manganese cobalt sulfide (Mn2CoS6) (space group C2/m) / r2SCAN+rVV10 / D_calc: 3.819 g/cm³ / average nearest-neighbor distance ⟨d_NN⟩: 2.281 angstrom / unit-cell parameter a: 14.63 angstrom / unit-cell parameter b: 3.317 angstrom / lattice parameter c: 6.710 angstrom / lattice parameter β (conventional cell): 105.3 degrees
K4RbCsO2Cl2 (space group P4/m) / HSE06 / D_calc: 2.688 g/cm³ / average nearest-neighbor distance ⟨d_NN⟩: 2.828 angstrom / unit-cell parameter a: 7.192 angstrom / lattice parameter c: 5.703 angstrom / avg. distance from Rb to its 2 NNs: 2.852 angstrom / avg. distance from Cs to its 2 NNs: 2.852 angstrom
Mg-Pt-Ag compound Mg2PtAg3 (space group P2/m) / r2SCAN / D_calc: 9.188 g/cm³ / average nearest-neighbor distance ⟨d_NN⟩: 2.786 angstrom / avg. distance from Ag to its 12 NNs: 2.894 angstrom
Cu-Al-Ga compound Cu5Al2Ga (space group Fmmm) / PBEsol / D_calc: 7.359 g/cm³ / average nearest-neighbor distance ⟨d_NN⟩: 2.510 angstrom / avg. distance from Al to its 12 NNs: 2.644 angstrom